DFT results

alpha-quartz SiO2 by r2SCAN -> density-of-states mass of the electrons 0.50 mₑ, density-of-states mass of the holes 11.70 mₑ, electrons' least distance to the next band, among the states near their edge 3.34 eV, electron mass in the lightest direction 0.50 mₑ, electron mass in the heaviest direction 0.51 mₑ, distance from the electrons' edge to the other spin's 0.00 eV [expt.: SiO2 (amorphous): electron mass = 0.5 m_e (film, tunnelling effective mass, thermally grown thin oxide, Fowler-Nordheim tunnelling)]
GaAsO4 in #13 by r2SCAN+rVV10 -> density-of-states mass of the electrons 0.26 mₑ, density-of-states mass of the holes 11.20 mₑ, electrons' least distance to the next band, among the states near their edge 2.86 eV, electron mass in the lightest direction 0.24 mₑ, electron mass in the heaviest direction 0.29 mₑ, distance from the electrons' edge to the other spin's 0.00 eV
Pb2HfSnO6 in R3 by a calculation of effective masses (r2SCAN on HSE06's structure, without spin-orbit coupling) -> density-of-states mass of the electrons 0.81 mₑ, density-of-states mass of the holes 3.60 mₑ, mean hole mass 1.28 mₑ, electrons' least distance to the next band, among the states near their edge 1.47 eV, electron mass in the lightest direction 0.38 mₑ, electron mass in the heaviest direction 0.39 mₑ
MgBe3S4 in Pmn21 by a calculation of effective masses (r2SCAN on HSE06's structure, without spin-orbit coupling) -> density-of-states mass of the electrons 0.91 mₑ, density-of-states mass of the holes 1.35 mₑ, mean hole mass 1.16 mₑ, electrons' least distance to the next band, among the states near their edge 0.14 eV, electron mass in the lightest direction 0.37 mₑ, electron mass in the heaviest direction 0.72 mₑ
BiCuO2 in #11 by r2SCAN -> density-of-states mass of the electrons 0.46 mₑ, density-of-states mass of the holes 3.72 mₑ, mean hole mass in r2SCAN 1.77 mₑ, electrons' least distance to the next band, among the states near their edge 1.48 eV, electron mass in the lightest direction 0.31 mₑ, electron mass in the heaviest direction 0.63 mₑ
SrPbHfGeO6 in #216 by r2SCAN -> density-of-states mass of the electrons 1.02 mₑ, density-of-states mass of the holes 6.75 mₑ, electrons' least distance to the next band, among the states near their edge 1.73 eV, electron mass in the lightest direction 0.39 mₑ, electron mass in the heaviest direction 0.39 mₑ, distance from the electrons' edge to the other spin's 0.00 eV
Ga3AlO6 in Pna21 by r2SCAN+rVV10 -> density-of-states mass of the electrons 0.31 mₑ, density-of-states mass of the holes 12.68 mₑ, electrons' least distance to the next band, among the states near their edge 1.98 eV, electron mass in the lightest direction 0.31 mₑ, electrons' distance to the next band at their edge 2.20 eV, hole mass in the lightest direction 6.75 mₑ
CsGeSe2 in #12 by r2SCAN+rVV10, without spin-orbit coupling, at 300 K -> density-of-states mass of the electrons 1.20 mₑ, density-of-states mass of the holes 5.91 mₑ
Hg3GaF6 in #166 by r2SCAN+rVV10 -> density-of-states mass of the electrons 0.65 mₑ, density-of-states mass of the holes 5.58 mₑ, electrons' least distance to the next band, among the states near their edge 0.36 eV, electron mass in the lightest direction 0.35 mₑ, electron mass in the heaviest direction 0.91 mₑ, distance from the electrons' edge to the other spin's 0.00 eV
BaCaHfO4 in #62 by a calculation of effective masses (r2SCAN on HSE06's structure, without spin-orbit coupling) -> density-of-states mass of the electrons 0.61 mₑ, density-of-states mass of the holes 6.68 mₑ, mean hole mass 4.61 mₑ, electrons' least distance to the next band, among the states near their edge 0.00 eV, electron mass in the lightest direction 0.49 mₑ, electron mass in the heaviest direction 0.93 mₑ
SiS2 in #43 by r2SCAN+rVV10, without spin-orbit coupling, at 300 K -> density-of-states mass of the electrons 3.00 mₑ, density-of-states mass of the holes 7.36 mₑ
Ba7S3F8 in #166 by r2SCAN+rVV10 -> density-of-states mass of the electrons 2.34 mₑ, density-of-states mass of the holes 8.28 mₑ, electrons' least distance to the next band, among the states near their edge 0.14 eV, electron mass in the lightest direction 0.95 mₑ, electron mass in the heaviest direction 7.30 mₑ, distance from the electrons' edge to the other spin's 0.00 eV
CsTbTeI2 in #62 by r2SCAN+rVV10 -> density-of-states mass of the electrons 1.37 mₑ, density-of-states mass of the holes 2.34 mₑ, electrons' least distance to the next band, among the states near their edge 0.00 eV, electron mass in the lightest direction 0.32 mₑ, electron mass in the heaviest direction 9.26 mₑ, distance from the electrons' edge to the other spin's 0.00 eV
BGO (Bi4Ge3O12) by a calculation of effective masses (r2SCAN on HSE06's structure, without spin-orbit coupling) -> density-of-states mass of the electrons 6.92 mₑ, density-of-states mass of the holes 3.95 mₑ, mean hole mass 3.00 mₑ, electrons' least distance to the next band, among the states near their edge 0.00 eV, electron mass in the lightest direction 1.75 mₑ, electron mass in the heaviest direction 1.75 mₑ
HgGa2Se2 in #166 by r2SCAN -> density-of-states mass of the electrons 0.15 mₑ, density-of-states mass of the holes 0.95 mₑ, electrons' least distance to the next band, among the states near their edge 1.34 eV, electron mass in the lightest direction 0.15 mₑ, electron mass in the heaviest direction 0.16 mₑ, distance from the electrons' edge to the other spin's 0.00 eV
HoAsO4 in I41/amd by r2SCAN+rVV10 -> density-of-states mass of the electrons 0.45 mₑ, density-of-states mass of the holes 5.61 mₑ, electrons' least distance to the next band, among the states near their edge 1.98 eV, electron mass in the lightest direction 0.43 mₑ, electron mass in the heaviest direction 0.48 mₑ, distance from the electrons' edge to the other spin's 0.00 eV